Calculated properties

RPBE//rev-vdW-DF2 gives the reaction Rh(MeCp)(chd)* → Rh(cyclo[C(CH2)CHCHCHCH])(chd)* + H* on Rh(111) precovered with 7.6 O per nm² (1.57 nm² cell, chd: 1,3-cyclohexadiene) (remark: the layer has a lower arrangement that the search missed; the barrier may be too high, as the path starts above the reactants' lowest state; the layer rearranges into a higher form than its reference, and a lower one may exist; the search may have missed a lower arrangement of the layer; any barrier to entering the layer is left out) a transition-state energy relative to the gas-phase reactant of 2.06 eV.